Simulation summary

PW6B95-D3(BJ)//ωB97X-D3(BJ) (ωB97X-V for some structures) run on gas-phase protolysis Ru(Me-amd)2(CO)2 + (CH3)3CNH2 → Ru((CH3)3CNH)(Me-amd)(CO)2 + HMe-amd, HMe-amd: N,N'-dimethylacetamidine, Me-amd: N,N'-dimethylacetamidinate (remark: the same calculation in ωB97M-V missed its lab check on transition metals' reaction enthalpies) finished: H(products) − H(reactants) at 298 K = 106.9 kJ mol⁻¹
r2SCAN-D4//ωB97X-D3(BJ) run on ligand redistribution Ta(CH3O)5(g) + Si2H6(g) → TaH(CH3O)4(g) + CH3OSiH2SiH3(g) (remark: not checked against measurements) finished: H(products) − H(reactants) at 298 K = 55.0 kJ mol⁻¹
PBE0-D3(BJ)//ωB97X-D3(BJ) run on the gas-phase protolysis Ru(CH3)Cp(CO)2 + HCOOH → Ru(HCOO)(CH3)(CO)2 + CpH (remark: the same calculation in ωB97M-V missed its lab check on transition metals' reaction enthalpies) finished: H(products) − H(reactants) at 298 K = 97.2 kJ mol⁻¹
ωB97M-V//ωB97X-D3(BJ) run on gas-phase oxidative addition Rh(EtCp) + HF → RhH(EtCp)F (remark: this method missed its lab check on transition metals' reaction enthalpies) finished: H(products) − H(reactants) at 298 K = -110.0 kJ mol⁻¹, Gibbs free energy of reaction at 100 °C and 1 bar = -51.1 kJ mol⁻¹, Gibbs free energy of reaction at 200 °C and 1 bar = -35.0 kJ mol⁻¹, Gibbs free energy of reaction at 300 °C and 1 bar = -18.9 kJ mol⁻¹, Gibbs free energy of reaction at 400 °C and 1 bar = -2.9 kJ mol⁻¹
r2SCAN-D4//ωB97X-D3(BJ) run on gas-phase Rh(C2H4)2(acac) + H2S oxidative addition yielding RhH(C2H4)2(acac)(SH), acac: acetylacetonate (remark: the same calculation in ωB97M-V missed its lab check on transition metals' reaction enthalpies) finished: H(products) − H(reactants) at 298 K = 5.2 kJ mol⁻¹
PW6B95-D3(BJ)//ωB97X-D3(BJ) run on Nb(OH)2F3 + H2O → Nb(OH)3F2 + HF (gas-phase protonolysis) (remark: the same calculation in ωB97M-V missed its lab check on transition metals' reaction enthalpies) finished: H(products) − H(reactants) at 298 K = 33.8 kJ mol⁻¹
ωB97M-V//ωB97X-D3(BJ) run on gas-phase protolysis Pt(MeCp)(CH3)3 + PH3 → Pt(MeCp)(CH3)2(PH2) + CH4 (remark: this method missed its lab check on transition metals' reaction enthalpies) finished: H(products) − H(reactants) at 298 K = -85.3 kJ mol⁻¹, Gibbs free energy of reaction at 100 °C and 1 bar = -81.2 kJ mol⁻¹, Gibbs free energy of reaction at 200 °C and 1 bar = -80.4 kJ mol⁻¹, Gibbs free energy of reaction at 300 °C and 1 bar = -79.6 kJ mol⁻¹, Gibbs free energy of reaction at 400 °C and 1 bar = -78.8 kJ mol⁻¹
ωB97M-V//ωB97X-D3(BJ) run on ligand redistribution NbBr5(g) + SiH2I2(g) → NbBr4I(g) + SiH2BrI(g) (remark: not checked against measurements) finished: H(products) − H(reactants) at 298 K = -2.0 kJ mol⁻¹, Gibbs free energy of reaction at 100 °C and 1 bar = -7.0 kJ mol⁻¹, Gibbs free energy of reaction at 200 °C and 1 bar = -8.3 kJ mol⁻¹, Gibbs free energy of reaction at 300 °C and 1 bar = -9.5 kJ mol⁻¹, Gibbs free energy of reaction at 400 °C and 1 bar = -10.8 kJ mol⁻¹
r2SCAN-D4//ωB97X-D3(BJ) run on Ru(PF3)4 + HCl → RuHCl(PF3)4 (gas phase, oxidative addition) (remark: the same calculation in ωB97M-V missed its lab check on transition metals' reaction enthalpies) finished: H(products) − H(reactants) at 298 K = -182.6 kJ mol⁻¹
CCSD(T)//ωB97X-D3(BJ) run on Ta(NH2)3Br2 + NH3 → Ta(NH2)4Br + HBr (gas-phase protonolysis) (remark: the same calculation in ωB97M-V missed its lab check on transition metals' reaction enthalpies) finished: H(products) − H(reactants) at 298 K = 64.2 kJ mol⁻¹
PW6B95-D3(BJ)//ωB97X-D3(BJ) run on the gas-phase protolysis YCp3 + HCl → YCp2Cl + CpH (remark: the same calculation in ωB97M-V missed its lab check on transition metals' reaction enthalpies) finished: H(products) − H(reactants) at 298 K = -37.4 kJ mol⁻¹
ωB97M-V//ωB97X-D3(BJ) run on ligand redistribution ZrH2Cl2(g) + BH3(g) → ZrH3Cl(g) + BH2Cl(g) (remark: not checked against measurements) finished: H(products) − H(reactants) at 298 K = 117.3 kJ mol⁻¹, Gibbs free energy of reaction at 100 °C and 1 bar = 113.8 kJ mol⁻¹, Gibbs free energy of reaction at 200 °C and 1 bar = 112.7 kJ mol⁻¹, Gibbs free energy of reaction at 300 °C and 1 bar = 111.6 kJ mol⁻¹, Gibbs free energy of reaction at 400 °C and 1 bar = 110.5 kJ mol⁻¹
ωB97M-V//ωB97X-D3(BJ) run on ligand redistribution HfI4(g) + TiCl4(g) → HfClI3(g) + TiCl3I(g) (remark: not checked against measurements) finished: H(products) − H(reactants) at 298 K = -4.0 kJ mol⁻¹, Gibbs free energy of reaction at 100 °C and 1 bar = -14.1 kJ mol⁻¹, Gibbs free energy of reaction at 200 °C and 1 bar = -16.7 kJ mol⁻¹, Gibbs free energy of reaction at 300 °C and 1 bar = -19.4 kJ mol⁻¹, Gibbs free energy of reaction at 400 °C and 1 bar = -22.1 kJ mol⁻¹
CCSD(T)//ωB97X-D3(BJ) run on the gas-phase protolysis GaF3 + CH3C(O)OH → Ga(CH3C(O)O)F2 + HF finished: H(products) − H(reactants) at 298 K = -67.5 kJ mol⁻¹
CCSD(T)//ωB97X-D3(BJ) run on insertion reaction Ta(CH3)3Cl2 + SiF2 → Ta(SiClF2)(CH3)3Cl in the gas phase (remark: the same calculation in ωB97M-V missed its lab check on transition metals' reaction enthalpies) finished: H(products) − H(reactants) at 298 K = -69.8 kJ mol⁻¹
PW6B95-D3(BJ)//ωB97X-D3(BJ) run on Ti(CH3)Cl3 + HCOOH → Ti(HCOO)(CH3)Cl2 + HCl (gas-phase protonolysis) (remark: the same calculation in ωB97M-V missed its lab check on transition metals' reaction enthalpies) finished: H(products) − H(reactants) at 298 K = 18.3 kJ mol⁻¹